crystal	space group	method	remark	compression modulus [GPa]
B₈P₃N₅	Cm	SevenNet-l3i5 (machine-learned potential)	doubtful: it relaxed to a cell whose proportions differ from the given one's by over 8%	215
Ga₂Al₃As₄Sb	R3m	PET-OMat-S (machine-learned potential)	-	61
Ru₂RhCoAl₄	P4/mmm	GGA-PBE	-	196
B₄P₃N	P-43m	GGA-PBEsol	-	190
ScGaAl₂N₄	Pmm2	PET-OMat-S (machine-learned potential)	-	216
In₂GaAl₂P₅	Cm	PET-OMat-S (machine-learned potential)	-	71
CdTiCl₆	C2	LDA	-	17
YCo₂Au₂As₂	Pm	PET-OMat-S (machine-learned potential)	-	99
ordered Si₀.₁₂₅Ge₀.₈₇₅	P-43m	GGA-PBEsol	-	72
Sc₂InGaSi₄O₁₄	C2	SevenNet-l3i5 (machine-learned potential)	-	153
RbKTc₂O₈	I-4	revPBE	-	13
ordered Hf₁.₅Zr₁.₅N₂	Cm	PET-OMat-S (machine-learned potential)	-	177